Computed values

| Formula | Case | Functional | Remark | Result |
|---|---|---|---|---|
| cyclo[C(O)CHCH2CHCHCHCHCH]* → cyclo[C(O)CCH2CHCHCHCHCH]* + H* on Rh(100) | - | harmonic transition-state theory on r²SCAN+rVV10//rev-vdW-DF2 | the same calculation in rev-vdW-DF2 missed its lab check on barriers | log10 of the forward rate constant in s⁻¹ (200 °C) 4.1; log10 of the forward rate constant in s⁻¹ (300 °C) 5.7; log10 of the forward rate constant in s⁻¹ (400 °C) 6.8; log10 of the backward rate constant in s⁻¹ (300 °C, per site at unit coverages) 7.9 |
| (CH3)2NNH2* dissociating to CH3N(CH2)NH2* + H* on Ir(111) at 2.5 Me-amd/nm² | 1.61 nm² cell, Me-amd: N,N'-dimethylacetamidinate | harmonic transition-state theory on rev-vdW-DF2 | this method missed its lab check on clean surfaces' barriers; may be too fast, as any rise to the separated fragments isn't counted | log10 of the forward rate constant in s⁻¹ (200 °C) 5.7; log10 of the forward rate constant in s⁻¹ (300 °C) 6.9; log10 of the forward rate constant in s⁻¹ (400 °C) 7.8 |
| reaction Ru(C2H5)(Cp)* → Ru(C2H5)* + (Cp)* on Ru(10-15) | - | harmonic transition-state theory on RPBE//rev-vdW-DF2 | an adsorbate's ring lies on the surface, and has nearly left its metal | log10 of the forward rate constant in s⁻¹ (200 °C) 11.3; log10 of the forward rate constant in s⁻¹ (300 °C) 11.6; log10 of the forward rate constant in s⁻¹ (400 °C) 11.9 |